DFT results

| Crystal | Symmetry | System | Theory | Average volume per atom [A^3/atom] |
|---|---|---|---|---|
| triclinic CuCs₃F₆ | P-1 | at 4 GPa | DFT (r2SCAN) | 19 |
| W2RuCuAl8 | P312 | - | MACE-MPA-0 (machine-learned potential) | 15 |
| orthorhombic ZnSr₂O₃ | Pnma | -1% equibiaxial strain in (100) | rigid-ion Morse (force field) | 15 |
| monoclinic In₂TlCsI₄ | P2/m | -0.5% [010] uniaxial strain | SevenNet-l3i5 (machine-learned potential) | 48 |
| trigonal Zn₂Pd | P-3m1 | - | SevenNet-0 (machine-learned potential) | 15 |
| tetragonal Mn₂YGe₂ | I4/mmm | - | DFT (LDA) | 16 |
| orthorhombic V₂BC | Amm2 | - | N12 | 8 |
| trigonal ZrSiNbN₃ | P3m1 | - | vdW-DF3-opt1 | 10 |